DFT (r2SCAN) predicts that Ru at the [$\bar{1}$11] Σ13 (431) symmetric tilt grain boundary in bcc Mo (most energetically favourable site, 1 impurity atom per 1.01 nm²) has a d$_{min}$(Ru-Mo) at the Ru solute of 2.47 Å, a Q$_{Bader}$(Ru solute) of -1.00 e and a Voronoi cell volume of the Ru solute of 15.3 Å³.